{"formula": "Al(CH3CH(CH2)CH3)Br adsorbed on Al-terminated D023-ZrAl3(110)", "xc": "rev-vdW-DF2", "smallest bond length between Al of the adsorbate and Zr of the surface [Å]": 2.80, "nearest-neighbor distance from adsorbate Al to surface Al [Å]": 2.85, "smallest bond length between Br of the adsorbate and Al of the surface [Å]": 2.56, "intramolecular Al–Br bond length of the adsorbed species [Å]": 2.57, "intramolecular Al–C bond length of the adsorbed species [Å]": 1.99, "longest C–C bond in the adsorbed species [Å]": 1.54}